{"compound": "Al4 Au1 Gd1 Ge2", "space_group": "R-3m", "method": "r²SCAN", "net moment [μB/atom]": 0.89}
{"compound": "Ti2Nb2Ni2C", "space_group": "I-4m2", "method": "r²SCAN", "net moment [μB/atom]": 0.00}
{"compound": "VNiZn", "space_group": "Pmmn", "method": "r²SCAN", "net moment [μB/atom]": 0.00}
{"compound": "Ba2 S6 Ta1 V1", "space_group": "C2/m", "method": "r²SCAN", "net moment [μB/atom]": 0.00}